Simulation summary

crystal, symmetry, system, method, remark, result
RuRhAl12, Amm2, "neutral Rh vacancy, 56-atom cell, from the pure elements", DFT (r2SCAN), -, formation energy 3.8 eV
CaLaCuGa, "F4̄3m, No. 216", "(110) slab, film 10.2 angstroms in thickness", r2SCAN+SOC, -, work function 3.0 eV
MnAl₂, "Fddd, No. 70", "(010) slab, film 9.8 angstroms in thickness", hybrid DFT (HSE06), -, calculated band gap 0.0 eV
Mn₂Ge, "P6₃/mmc, No. 194", "(101̄0) slab, film 7.1 angstroms in thickness", DFT (r2SCAN), doubtful: it includes the strain energy of another functional's geometry, surface energy 1.3 J/m2
Ba₃AlN₃, "P6₃/m, No. 176", "neutral aluminum monovacancy, 42-atom supercell, referenced to the pure elements", r2SCAN+D4, -, formation energy 5.8 eV
ordered MgTe₀.₂₅Se₀.₂₅S₂.₅, "P1̄, No. 2", -, hybrid DFT (HSE06), -, density of states within about 0.4 eV of the Fermi level 0.147 states/eV per atom
RuCo₃Si₄, "P4/mmm, No. 123", "neutral silicon monovacancy, 32-atom supercell", DFT (PBEsol), -, density of states within about 0.4 eV of the Fermi level 0.575 states/eV per atom; spin polarisation near the Fermi level -3.74 %; net spin moment of the cell 3.532 μB; largest spin moment on one atom 0.508 μB
RbGeF₂Cl, "P2₁/m, No. 11", -, PBEsol+D3(BJ), -, calculated widest gap near the Fermi level 3.611 eV; calculated gap between filled and empty levels 3.611 eV
Ru5Si3, Pbam, "Ge substituting for Si (8-fold site), 1 in 12", DFT (LDA), -, density of states within about 0.4 eV of the Fermi level 0.810 states/eV per atom
BaB₆, "Pm3̄m, No. 221", "(311) slab, film 5.1 angstroms in thickness", hybrid DFT (HSE06), -, ionization potential 3.1 eV
PdZnF₆, "R3̄, No. 148", "zinc-site gallium, on 1 of 4 sublattice sites", DFT (r2SCAN), -, substitution energy -1.4 eV
Ni₂Al₂Se₅, "P3̄m1, No. 164", "two-dimensional crystal, 1 monolayer", DFT (r2SCAN), not the ground state; doubtful, density of states within about 0.2 eV of the Fermi level 0.384 states/eV per atom
Sn₂SiGe₃, "P1, No. 1", "neutral germanium monovacancy (site 2 of 6), 24-atom supercell, referenced to the pure elements", DFT (r2SCAN), doubtful, formation energy 2.1 eV
TlHgCl₃, "Pnma, No. 62", "(010) slab, film 8.6 angstroms in thickness", HISS, doubtful: it includes the strain energy of another functional's geometry, surface energy 0.1 J/m2
YAsSe, Pnma, -, DFT (PBEsol), -, formation energy -1.5 eV/atom
ZrPd₄Zn₅, "P4/mmm, No. 123", "(110) slab, film 4.3 angstroms in thickness", DFT (r2SCAN), -, surface energy 1.4 J/m2
Hf₅MoSi₄, "P4/m, No. 83", -, SCAN, -, density of states within about 0.4 eV of the Fermi level 0.440 states/eV per atom
Ru₃Pt₅, "P4/mmm, No. 123", "(110) slab, film 5.8 angstroms in thickness", DFT (PBEsol), -, density of states within about 0.2 eV of the Fermi level 1.290 states/eV per atom
Ba₂Zn₂O₂SeTe, "P3m1, No. 156", -, DFT (PBEsol), without LO-TO splitting, highest zone-center phonon 570 cm-1
Sc9ZrAl2, P4/mmm, "neutral Al-on-Sc antisite (site 3 of 4), 24-atom cell", SCAN+rVV10, -, density of states within about 0.4 eV of the Fermi level 1.191 states/eV per atom
C15 LaAl₂, -, "neutral nitrogen in an interstitial position, Al-rich limit, 24-atom supercell", hybrid DFT (HSE06), doubtful: it includes the strain energy of another functional's geometry, formation energy -0.7 eV
RhTaO₄, "P2/c, No. 13", "neutral oxygen monovacancy (next to 1 Rh and 2 Ta), 48-atom supercell, referenced to the pure elements", hybrid DFT (HSE06), doubtful: it includes the strain energy of another functional's geometry, formation energy 4.8 eV
Cs₄Cu₃NiAs₄, "P1, No. 1", -, DFT (PBEsol), -, volume 30 Å³/atom
ordered Mg₀.₅Hg₀.₂₅Zn₀.₂₅S, "I4̄2m, No. 121", -, DFT (PBEsol), -, density 4.125 g/cm³; mean distance to the nearest neighbour 2.383 Å; lattice constant a 5.665 Å; lattice constant c 11.11 Å; mean distance from S to its 4 nearest neighbours 2.440 Å